DFT results

monoclinic hafnium oxide (P2_1/c), (N_i–H_i) defect complex, N↑ − N↓ equivalent to 1 μB at q = -1 and 0 μB at q = -2, higher-lying local minimum at q = -2 | HISS (remark: one charge is never the lowest (negative U); the same atoms are lower as another defect; this method missed its lab check) | (2-/1-) thermodynamic transition level above the valence band edge 3.42 eV | (2-/1-) thermodynamic transition level below the conduction band edge 3.16 eV